DFT results

Q: What does HISS give for Hf-site In near the a-HfO2/a-InGa3Zn2O8 interface (site in the amorphous HfO2 film, 5.7 Å off interface 1, CN = 7 (O)) (remark: one site in one model; shallow levels aren't counted)?
A: The stable charge state at the VBM of amorphous InGa3Zn2O8 is 1 e and the q(EF = E_CBM), a-InGa3Zn2O8 is -1 e.